compound, symmetry, system, method, share of the heat-carrying phonons' scattering that is by four-phonon collisions at 300 K by the Boltzmann equation in r2SCAN [%], free path beyond which half of the heat is carried at 300 K by the Boltzmann equation in r2SCAN [nm]
MnGa2GeN4, I-42m, temperature: 300, r2SCAN+rVV10, 4.4, 357.1
Gd3Mg2AlSi2O12, I41/acd, temperature: 300, r2SCAN, 3.4, 93.3
BeScAlTiO6, Pna21, temperature: 300, r2SCAN, 2.5, 57.4
NaCoMnGeO6, P312, temperature: 300, r2SCAN, 15.7, 31.1